Simulation summary

- Cl diffusion along the coincidence interface of Cu(111) with Al-terminated wurtzite AlN(0001), matched at 13:9 surface cells, rotated by 13.9°, AlN strained by -2.2% and -2.2%: r²SCAN (remark: this method missed its lab check; an idealized interface; may depend on the cell's width) activation energy for migration of the Cl–vacancy pair on Cu sites along [-101] 1.37 eV, activation energy for migration of the Cl–vacancy pair on Cu sites along [1-21] 1.37 eV